Calculated properties

the gas-phase dissociative ionization e⁻ + GaMe(OSiH3) → GaMe⁺ + SiH3O + 2 e⁻ by PBE0-D3(BJ)//ωB97X-D3(BJ) (remark: not checked against measurements) → thermodynamic threshold (T = 0 K) 10.81 eV
PH3 on Mo(110) bearing a (2×1) half layer of O at threefold sites, adsorbed without dissociation, 0.89/nm² by rev-vdW-DF2 → shortest P-Mo bond length between adsorbate and surface 2.51 Å
gas-phase oxidative-addition intermediate (reactants RhCl3 + SiH4, product RhH(SiH3)Cl3), 2S+1 = 1, both reactant-side and product-side bonds present by ωB97X-D3(BJ) → additional inter-reactant Rh–H bond distance 1.83 Å, bond order (Mayer) of the additional Rh···H bonding interaction between the reactants 0.28, net Hirshfeld charge on the first reactant moiety -0.22 e
binding of C10H8N2 to [Ru(H2O)6]³⁺ in water to give [Ru(C10H8N2)(H2O)4]³⁺ and 2 H2O, ligand, in any protonation state: 2,2′-bipyridine by PBE0-D3(BJ)/SMD//B3LYP-D4 with no outer waters (remark: the same calculation in ωB97M-V/SMD missed its lab check; the method's mean absolute error on like measurements is 8.8 log units) → log10 of the stability constant at 25 °C 29.4
amorphous SiBCN with 8% H (modelled as Si28B24N54C8H10), reaction B-C + H2 → B-H + H-C of one molecule with one B-C bond, at one 1.61 Å bond picked as typical, with the attacked B bonded to 2 N and 1 C, and the leaving C to 1 B and 3 Si at angles of 102°, 110° and 132° to the bond by r2SCAN on r2SCAN+rVV10 geometries (remark: not checked against measurements; the glass is a bond-switching model; this glass's gap and easiest reactions may be those of defects) → E(pre-reaction complex) − E(empty glass) − E(free molecule) -0.06 eV
aqueous reaction H2O + H16Si10 (SMILES [SiH2]1[SiH]2[SiH2][SiH]3[SiH2][SiH]1[SiH2][SiH]([SiH2]2)[SiH2]3) → H16OSi10 (SMILES O[Si]12[SiH2][SiH]3[SiH2][SiH]([SiH2][SiH]([SiH2]3)[SiH2]1)[SiH2]2) + H2, 1 M undissociated species in pure water, implicit solvent only by ωB97M-V/C-PCM//B3LYP-D4 (remark: checked against only a few measurements) → free energy of reaction ΔG_r (T = 25 °C) -44.7 kJ mol⁻¹
amorphous Al2O3 slab terminated by 7.2 F per nm², MoOCl4 adsorbed, A = 1.11 nm², P = 10 Pa by transition-state theory on ωB97M-V//r2SCAN+rVV10 (remark: not checked against measurements; includes a rearrangement of the surface; one patch of a glass that a learned potential made; the slab has a lower form) → log10 of the equilibrium site occupancy (fraction of sites) by the intact molecule at 250 °C, neglecting reactions -1.4
methylated amorphous SiO2 with 2.8 Si-CH3/nm² and 1.4 OH/nm² (model of SiOCH), reaction O-H* + MoO2Cl2 → O-MoO2Cl* + HCl at a full inhibitor layer of bis(dimethylamino)dimethylsilane (bound by SiMe2(NMe2)2 + H* → SiC4H12N* + C2H7N; 0.7 per nm²), A = 1.45 nm², P = 10 Pa by transition-state theory on rev-vdW-DF2//r2SCAN+rVV10 (remark: not checked against measurements; one patch of a glass that a learned potential made; the slab may have a lower form; with estimated vibrations) → Arrhenius activation energy of the reaction from the adsorbed state at 400 °C 1.01 eV, decadic logarithm of the rate coefficient in s⁻¹ for reaction out of the adsorbed state at 400 °C 5.0, lg(k_rev/s⁻¹), T = 400 °C 8.6, k_B T² d ln k_des/dT for the gaseous product at 400 °C 0.24 eV, lg(k_des/s⁻¹) for gaseous product desorption, T = 400 °C 13.1, decadic logarithm of the reaction probability per incident molecule at 400 °C -9.3
polar orthorhombic (Pca21) HfO2 with Mg on 6.25% of the cation sites and compensating vacancies on 3.12% of the O sites, (001) film with ε_xx = ε_yy = 0% in the film plane, one quasirandom Hf30Mg2O62 supercell, monodomain, index 1 for the long axis, index 3 for the polarization direction relative to fluorite by LDA (remark: not checked against measurements) → C44 78 GPa, C55 85 GPa, C66 112 GPa
the aqueous cleavage of the Si-Si bond of Si(SiH3)(OH)2-SiH3 (a cluster model of silicon) by HF2⁻, 3 further explicit waters, etchant at 1 mol/L, associative path by r2SCAN-D4/SMD//B3LYP-D4 (remark: this method missed its lab check) → effective activation Gibbs energy at 25 °C (maximum rise above the lowest preceding minimum, reactants included) 43.9 kJ mol⁻¹, log10 of the Eyring rate constant per bond (s⁻¹) at 25 °C and 1 M etchant 5.1
(3 NH2 + NH3)/AlN(0001) with one adsorbate atop every surface Al, band of the wag of NH2 bonded to Al (mixed with the rock of NH2 bonded to Al; the 2nd highest in wavenumber of 3 such; 2 modes per cell), supercell cross-section 1.0 nm² by r2SCAN+rVV10 (remark: not checked against measurements; the slab has an unscreened polarization field) → infrared band strength per cell for out-of-plane polarisation 0.1 km/mol
amorphous In-Ga-Zn-O (In:Ga:Zn = 1:1:2), In atom (neighbours O at 2.06, 2.08, 2.19 and 2.43 Å; nearest metal Zn at 3.11 Å; 2.04 Å from the defect) with the most spin in its sphere at an O vacancy (charge +1; the missing O was bonded to 1 In and 2 Zn; nearest metals Zn at 1.9 Å, In at 2.0 Å, Zn at 2.4 Å, Zn at 2.8 Å and In at 3.4 Å) by HSE06 on r2SCAN geometries (remark: a learned potential made the glass; this form is never the stable one in HSE06) → s-orbital spin population in the atom's PAW sphere 0.103 electrons, p-electron spin moment of the atom within its PAW sphere 0.068 electrons, net spin of d character in the atom's projector augmented-wave sphere 0.007 electrons
InGaZnO4 (amorphous, low density, 5.53 g/cm³), O atom (neighbours Zn at 1.95 Å (which has 5 O), Zn at 1.97 Å (4 O), In at 2.11 Å (6 O), Zn at 2.30 Å (4 O); 2.5 Å from the defect) at interstitial H (charge -1; as H on metal; nearest metals Zn at 1.7 Å, In at 1.9 Å, Zn at 3.0 Å, Ga at 3.3 Å and Ga at 3.5 Å) by r²SCAN (remark: not checked against measurements; a learned potential made the glass; usually not the lowest form at this charge; without the cell's charged background, about 0.2 eV higher per unit of positive charge; with the core hole its sign may differ) → initial-state O 1s core-level binding energy shift relative to the O average in the defect-free film -0.29 eV, O 1s binding energy shift in the initial-state approximation, relative to the same atom without the defect -0.66 eV
K single atom on a free-standing 1H-MoS2 monolayer with a single O-for-S substitution in the top S layer, relaxed adsorption geometry, approach from above, periodic sheet of 81 atoms by HSE06+rVV10 on r2SCAN+rVV10 geometries (remark: the spin state depends on the k-mesh) → energy of the highest occupied state referenced to the atom-side vacuum level -3.82 eV, E_LUMO − E_vac (atom side) -3.53 eV
dissociative electron capture by gaseous GaFBr2 to give GaFBr⁻ and atomic bromine by r2SCAN-D4//ωB97X-D3(BJ) (remark: not checked against measurements) → thermodynamic threshold (T = 0 K) 0.59 eV
SiH3Cl(ads) → SiH3(ads) + Cl(ads) on Si-terminated tetragonal MoSi2(112) by harmonic transition-state theory on RPBE//rev-vdW-DF2 → log10 of the site-normalized backward rate constant in s⁻¹ at unit coverages, 300 °C -3.6, log10 of the reaction probability per gas-surface collision at 300 °C -9.6